Computed values

crystal; case; theory; remark; standard reduction potential vs SHE [V]
the aqueous half-reaction [Cu(C2H4NO2)(H2O)4]⁺ + e⁻ ⇌ [Cu(C2H4NO2)(H2O)] + 3 H2O; ligand, in any protonation state: glycinate; r2SCAN-D4/SMD//B3LYP-D4 with no outer waters and a literature proton hydration energy; "the same calculation in ωB97M-V/SMD missed its lab check; the method's mean absolute error on like measurements is 0.26 V"; -0.09